* wurtzite GaN (space group P63mc), Cr on Ga's site, charge +1, 2 unpaired electrons: r2SCAN meta-GGA nearest-neighbor Cr–N distance (3 N atoms) 1.88 Å, k_stretch(Cr–N) for the 3 nearest N atoms 10.5 eV/Å², Cr–N distance (4th nearest N atom) 1.89 Å, k_stretch(Cr–N) for the 4th nearest N 9.9 eV/Å²
* H2O adsorbed on hydroxylated monoclinic ZrO2(-111), with 2.3 terminal OH, 2.3 bridging OH and 2.3 H2O per nm², molecular adsorbate, areal density 0.75 nm⁻²: HSE06-D3//r2SCAN+rVV10 (remark: not checked against measurements) adsorption energy (negative if bound) -1.01 eV
* Ni2Si (space group #62), Ti-for-Ni substitution, 4c nickel site, first neighbor a silicon atom 2.32 Å away: DFT (PBEsol) (remark: not checked against measurements) defect formation energy relative to the lowest-energy Ti site at the Ni-rich limit where a native defect becomes spontaneous 1.40 eV, defect formation energy relative to the lowest-energy Ti site at the Si-rich limit where a native defect becomes spontaneous 0.00 eV, defect formation energy relative to the lowest-energy Ti site, with chemical potentials halfway between their extremes 0.00 eV
* gaseous TaF5(CO): PBE0-D3(BJ) shortest Ta-F distance, centre to ligand 1.834 Å, upper end of the range of central Ta to ligand F distances 1.873 Å, Ta-C bond distance, center to ligand 2.504 Å, IAO charge on the central Ta 2.17 e, QTAIM charge on the central Ta 3.25 e